DFT results

Compound, Space group, Functional, Remark, Heat of formation [eV atom⁻¹]
Mg₂BaSb₂, P-3m1, DFT-r2SCAN, -, -0.96
ZnBeSi₂As₄, I-4, optB88-vdW, -, -0.20
In₂Pt₆N, Fm-3m, DFT-r2SCAN, -, 0.03
RhPdMnHf, F-43m, PET-OMat-S (machine-learned potential), -, -0.55
LaAgMgCa, F-43m, DFT-HSE06, -, -0.18
HgCu₂SiS₄, I-42m, DFT-PBEsol, -, -0.45
InRh₂Cd, Fm-3m, DFT-r2SCAN, -, -0.39
SrCaMo2O8, I-4, r2SCAN+D3(BJ)-ATM, -, -2.78
Pb₃SnSSe₂Te, Pmm2, PET-OMat-S (machine-learned potential), -, -0.47
CaZnGa2, R-3m, DFT-PBEsol, -, -0.34
half-Heusler TiIrAs, F-43m, WC, -, -0.83
Nb₂TaC, P6₃/mmc, WC, doubtful: it includes the strain energy of another functional's geometry, -0.27